Relaxed structures from a DFT study of perovskite SrZrO3 with 1 Al for Zr and 1 interstitial H in 8 formula units; lowest arrangement found, stress-free

They can include metastable forms, forms that only their symmetry keeps from distorting, and reference structures, such as a clean host or a free molecule. Many lattices were held, and may come from another functional. Learned potentials proposed many of the starting structures, and made any amorphous part.

A crystal, started in the perovskite structure (1 Al, 1 H, 24 O, 8 Sr and 7 Zr atoms), loosely relaxed in PBEsol with the lattice free:
41
Lattice="8.1472 -0.0087 -0.029 -0.0087 8.1316 0.0343 -0.029 0.0343 8.1087" pbc="T T T"
Sr 0.072 0.167 0.04
O 2.455 5.888 0.018
Sr 0.05 4.116 0.142
O 0.019 6.356 1.595
O 5.755 0.007 1.689
O 2.427 0.008 1.82
O 4.081 2.478 1.841
Zr 6.112 2.044 2.029
Zr 2.044 6.099 2.028
Zr 6.134 6.088 2.004
Zr 2.07 2.041 2.051
O 0.017 1.646 2.24
O 1.679 4.071 2.269
O 6.522 4.067 2.324
O 4.087 5.848 2.45
Sr 4.099 7.973 3.853
Sr 3.991 3.986 4.039
O 6.477 6.452 4.048
O 5.776 1.718 4.057
O 1.675 6.325 4.068
Sr 0.108 0.128 4.224
O 2.389 1.847 4.185
Sr 0.064 4.229 4.203
H 3.679 1.784 5.297
O 5.836 4.08 5.728
O 0.054 2.245 5.816
O 4.056 6.409 5.779
O 2.203 4.02 5.931
Zr 6.215 2.075 6.043
Zr 2.017 6.144 6.11
Zr 6.101 6.127 6.081
Al 1.878 2.097 6.164
O 1.766 0.108 6.3
O 3.951 1.871 6.265
O 6.333 0.039 6.407
O -0.019 5.833 6.402
Sr 3.989 3.966 7.908
Sr 4.011 8.053 7.983
O 1.779 2.258 8.067
O 6.288 2.393 8.076
O 5.71 5.795 8.099

A crystal, started in the perovskite structure (1 Al, 1 H, 24 O, 8 Sr and 7 Zr atoms), relaxed in PBEsol with the lattice free:
41
Lattice="8.0462 -0.0009 0.0085 -0.001 8.1814 -0.0005 0.0085 -0.0005 8.1236" pbc="T T T"
O 1.872 2.4 0.023
Sr 7.999 4.065 0.035
O 2.457 5.705 0.036
O 5.586 6.124 0.042
Sr 4.155 0.061 0.143
Sr 7.985 0.123 0.133
O 6.101 2.009 0.103
Sr 4.192 3.924 0.13
O 0.014 6.077 1.568
O 2.012 8.152 1.68
Zr 2.026 2.034 2.038
O 4.096 2.023 1.955
Zr 2.027 6.1 1.984
O 6.055 0.047 2.088
Al 6.019 2.044 2.052
O 7.965 2.05 2.145
O 5.992 4.028 2.069
Zr 6.051 6.122 2.08
O 2.024 4.08 2.452
O 4.012 6.194 2.595
Sr 7.863 0.305 3.955
O 5.951 2.059 4.026
Sr 4.048 3.937 4.011
Sr 7.932 3.853 3.999
Sr 4.086 0.06 4.082
O 2.108 1.666 4.078
O 6.731 6.14 4.099
H 0.352 6.243 4.142
O 1.352 6.426 4.09
O 4.038 5.884 5.578
O 1.669 4.082 5.783
O 8.044 1.663 6.03
Zr 2.02 2.03 6.124
Zr 6.026 2.039 6.145
Zr 6.071 6.132 6.126
O 5.694 8.171 6.074
O 4.025 2.454 6.195
O 6.383 4.086 6.164
Zr 2.052 6.102 6.199
O 2.405 8.156 6.427
O 0.03 6.39 6.64

A crystal, started in the perovskite structure (1 Al, 1 H, 24 O, 8 Sr and 7 Zr atoms), relaxed in r2SCAN+rVV10 with the lattice free:
41
Lattice="8.0683 -0.002 0.01 -0.0021 8.1932 0.0027 0.01 0.0027 8.1439" pbc="T T T"
O 1.896 2.403 0.025
O 2.465 5.713 0.039
O 5.608 6.14 0.045
Sr 4.165 0.072 0.144
Sr 7.998 0.123 0.133
O 6.1 2.006 0.109
Sr 4.208 3.928 0.127
Sr 8.01 4.056 0.054
O 0.014 6.093 1.589
O 2.023 8.165 1.691
Zr 2.029 2.038 2.046
O 4.109 2.032 1.98
Zr 2.035 6.109 1.984
O 6.063 0.054 2.099
Al 6.032 2.045 2.059
O 7.979 2.048 2.136
O 6.016 4.026 2.066
Zr 6.064 6.131 2.089
O 2.015 4.088 2.457
O 4.021 6.193 2.594
Sr 7.875 0.294 3.972
O 5.979 2.068 4.032
Sr 4.063 3.945 4.021
Sr 7.945 3.857 4.005
Sr 4.09 0.061 4.088
O 2.094 1.673 4.089
O 6.714 6.14 4.111
O 1.394 6.455 4.104
H 0.428 6.25 4.165
O 4.047 5.895 5.606
O 1.676 4.093 5.794
O 8.063 1.675 6.064
Zr 2.022 2.038 6.14
Zr 6.087 6.142 6.142
O 5.719 8.186 6.086
Zr 6.04 2.043 6.16
O 4.034 2.443 6.199
O 6.388 4.091 6.192
Zr 2.062 6.114 6.226
O 2.405 8.172 6.449
O 0.032 6.403 6.643

A crystal, started in the perovskite structure (1 Al, 1 H, 24 O, 8 Sr and 7 Zr atoms), relaxed in LDA with the lattice free:
41
Lattice="7.9761 -0.0047 0.0108 -0.0048 8.1121 0.0013 0.0109 0.0012 8.0479" pbc="T T T"
O 1.873 2.405 0.024
Sr 7.939 4.032 0.026
O 2.434 5.643 0.036
O 5.518 6.06 0.044
Sr 7.91 0.121 0.14
O 6.038 1.996 0.109
Sr 4.149 3.882 0.137
Sr 4.12 0.052 0.152
O 0.01 6.018 1.54
O 1.984 8.083 1.649
Zr 2.009 2.016 2.02
O 4.064 1.995 1.951
Al 5.968 2.024 2.037
Zr 2.006 6.048 1.975
O 6.012 0.047 2.065
O 7.894 2.037 2.119
O 5.931 3.988 2.064
Zr 5.995 6.067 2.064
O 2.014 4.044 2.45
O 3.976 6.151 2.587
Sr 7.801 0.306 3.921
O 2.079 1.632 4.042
O 5.909 2.033 3.989
Sr 7.866 3.822 3.958
Sr 4.02 3.896 3.969
Sr 4.05 0.06 4.052
O 6.699 6.094 4.064
H 0.303 6.194 4.102
O 1.318 6.369 4.052
O 4.005 5.826 5.508
O 1.633 4.045 5.724
O 7.977 1.619 5.996
O 5.621 8.101 6.028
Zr 2.006 2.012 6.069
Zr 5.976 2.022 6.092
O 3.993 2.465 6.125
O 6.354 4.051 6.099
Zr 2.031 6.051 6.133
Zr 6.014 6.079 6.073
O 2.409 8.088 6.371
O 0.028 6.35 6.59
